crystal & case & functional & remark & result \\
\hline
clean InAs(111)B-2×2 & reaction Ga(CH3)3(g) → Ga(CH3)2* + CH3* (dissociative adsorption) at two atoms of one trimer (bare As and bare As), 1.92 nm² cell & r²SCAN+rVV10 & this method missed its lab check on barriers; other bonds change too & reverse barrier height Eb,rev 0.65 eV \\
a-InGaZnO4 at a surface coverage of 6.9 OH/nm² & reaction O-H* + SiMe3(NHSiMe3) → O-SiMe3* + SiMe3(NH2) (first ligand exchange), calculated in a cell of 1.16 square nanometers & HSE06-D3(BJ)//r²SCAN+rVV10 & one patch of a glass that a learned potential made & calculated E_gap (thin slab, incl. surface states, before reaction) 3.00 eV; highest occupied orbital energy E_HOMO of the unreacted slab (vacuum level at zero) -6.69 eV; lowest unoccupied orbital energy of the unreacted slab on the vacuum scale -3.68 eV; calculated thin-slab band gap including surface states at the transition state 3.01 eV; calculated thin-slab band gap including surface states after the reaction and removal of any gaseous product 3.00 eV; top of the slab's occupied states referenced to vacuum after the step once any gaseous product has left -6.59 eV \\